When the reaction Ni(acac)2* → Ni(CH3C(O)CHC(CH2)O)(acac)* + H* on Ni/Si-terminated NiSi(111) precovered with 5.2 Cl per nm² (1.54 nm² cell, acac: acetylacetonate) is calculated with r2SCAN+rVV10//rev-vdW-DF2 (remark: the same calculation in rev-vdW-DF2 missed its lab check on clean surfaces' barriers; the layer rearranges into a higher form than its reference, and a lower one may exist; the search may have missed a lower arrangement of the layer; it binds differently on the clean surface), the change in transition-state energy from the clean surface, with both energies relative to the gas is 2.18 eV.
When N2O* → NO* + N* on Ru(0001) with 1.3 1,5-cyclooctadiene molecules per nm² preadsorbed (1.59 nm² cell, cod: 1,5-cyclooctadiene) is calculated with r2SCAN+rVV10//rev-vdW-DF2 (remark: the same calculation in rev-vdW-DF2 missed its lab check on clean surfaces' barriers; the clean surface's value is doubtful; the clean surface's cell may differ in width), the change in transition-state energy from the clean surface, with both energies relative to the gas is -0.12 eV.
When HCOOH* → COOH* + H* on Mo(110) already carrying 1.7 × 10¹⁴ (CH3)3CN/cm² (1.75 nm² cell) is calculated with optB88-vdW//rev-vdW-DF2 (remark: the same calculation in rev-vdW-DF2 missed its lab check on clean surfaces' barriers; the clean surface's cell may differ in width), the change in transition-state energy from the clean surface, with both energies relative to the gas is -0.12 eV.
We ran r2SCAN+rVV10//rev-vdW-DF2 on TaF5* → TaF4* + F* on the Al-terminated Al3Ta(110) surface with 3.6 CH3CH(CH2)CH3/nm² preadsorbed (1.4 nm² cell) (remark: the same calculation in rev-vdW-DF2 missed its lab check on clean surfaces' barriers; the layer rearranges into a higher form than its reference, and a lower one may exist) and found that its change in transition-state energy from the clean surface, with both energies relative to the gas is 0.88 eV.
We ran RPBE//rev-vdW-DF2 on the reaction Rh(cod)(Cp)* → Rh(Cp)* + cod* on Rh(111) precovered with 5.1 H per nm² (1.57 nm² cell, cod: 1,5-cyclooctadiene) (remark: DFT didn't follow the whole path; the clean surface's value is doubtful) and found that its change in transition-state energy from the clean surface, with both energies relative to the gas is 0.02 eV.
We ran rev-vdW-DF2 on dissociation of adsorbed HCOOH into adsorbed HCO and OH on Ir(111) with 1.9 cyclopentadienyl (Cp) per nm² already adsorbed (1.61 nm² cell) (remark: this method missed its lab check on clean surfaces' barriers; the layer has a lower arrangement that the search missed; the clean surface's cell may differ in width) and found that its change in transition-state energy from the clean surface, with both energies relative to the gas is 0.05 eV.
When the elementary step SiH2Cl2* → SiHCl2* + H* on the Si termination of Mo3Si(110) at 17.0 nm⁻² O precoverage (1.35 nm² cell) is calculated with RPBE//rev-vdW-DF2 (remark: the layer has a lower arrangement that the search missed; the barrier may be too high, as the path starts above the reactants' lowest state; the surface itself rearranges; counts from the reactant's rearranged layer; the top may be too high, as its layer is in a higher form than the reactant's; the search may have missed a lower arrangement of the layer; may include a further rebuilding of the surface; it binds differently on the clean surface), the change in transition-state energy from the clean surface, with both energies relative to the gas is 8.06 eV.
When the reaction Ru(Me-amd)2(CO)2* → Ru(CH3NC(CH3)NCH2)(Me-amd)(CO)2* + H* on Al-terminated RuAl(100) precovered with 4.3 C2H5 per nm² (1.61 nm² cell, Me-amd: N,N'-dimethylacetamidinate) is calculated with optB88-vdW//rev-vdW-DF2 (remark: the same calculation in rev-vdW-DF2 missed its lab check on clean surfaces' barriers; it binds differently on the clean surface), the change in transition-state energy from the clean surface, with both energies relative to the gas is 1.05 eV.
We ran RPBE//rev-vdW-DF2 on SiH2I2* → SiH2I* + I* on the Si-terminated NbSi2(10-12) surface with 7.8 CH3/nm² preadsorbed (1.53 nm² cell) (remark: the saddle has no imaginary mode on a rigid slab; the surface itself rearranges; the layer rearranges into a higher form than its reference, and a lower one may exist; may include a further rebuilding of the surface; an earlier saddle may be higher; it binds differently on the clean surface) and found that its change in transition-state energy from the clean surface, with both energies relative to the gas is 2.62 eV.
We ran optB88-vdW//rev-vdW-DF2 on the reaction Si2Cl6* → 2 SiCl3* on Ni-terminated δ-Ni2Si(100) (axes b < a < c) precovered with 3.8 CO per nm² (1.05 nm² cell) (remark: the same calculation in rev-vdW-DF2 missed its lab check on clean surfaces' barriers; the layer rearranges into a higher form than its reference, and a lower one may exist; DFT didn't follow the whole path; it binds differently on the clean surface; the clean surface's value is doubtful) and found that its change in transition-state energy from the clean surface, with both energies relative to the gas is 1.17 eV.
When dissociation of adsorbed Si3H8 into adsorbed SiH3SiHSiH3 and adsorbed H on Si-terminated MnP-type RhSi(011) (axes b < a < c) precovered with 12.6 Si atoms/nm² (1.58 nm² cell) is calculated with rev-vdW-DF2 (remark: this method missed its lab check on clean surfaces' barriers; the search may have missed a lower arrangement of the layer; the clean surface was searched harder than the layer; it binds differently on the clean surface), the change in transition-state energy from the clean surface, with both energies relative to the gas is -0.08 eV.
When Si3H8* → SiH3SiH2SiH2* + H* on Co/Si-terminated CoSi(100) with 2.6 acac per nm² (1.56 nm² cell, acac: acetylacetonate) is calculated with rev-vdW-DF2 (remark: this method missed its lab check on clean surfaces' barriers; the clean surface's cell may differ in width; the clean surface's value is doubtful), the change in transition-state energy from the clean surface, with both energies relative to the gas is 2.37 eV.